First-principles data

Q: What does DD-PBE0 on HSE06 geometries give for a complex of a Lu-on-Hf substitution and a Sc-on-Hf substitution in m-hafnium oxide (charge -1, spin 1/2, about C1 symmetry, nucleus: Sc with 7 O at 2.06 to 2.25 Å, part of the defect, 2.1 Å from the atom with the most spin) (remark: this charge is never the stable one)?
A: The local spin population from Voronoi analysis is -0.013 electrons.